Simulation summary

Compound & Symmetry & Theory & Remark & Mixing enthalpy with respect to R$\bar{3}$m Zr$_{2}$GaC and R$\bar{3}$m Zr$_{2}$GaB [meV atom⁻¹] \\
\hline
rhombohedral Zr$_{8}$Ga$_{4}$B$_{3}$C & R$\bar{3}$m, #166 & r²SCAN+SOC & doubtful: it includes the strain energy of another functional's geometry & 1.013 \\
monoclinic Zr$_{4}$Ga$_{2}$BC & P2/m, #10 & HISS & doubtful: it includes the strain energy of another functional's geometry & -6.383 \\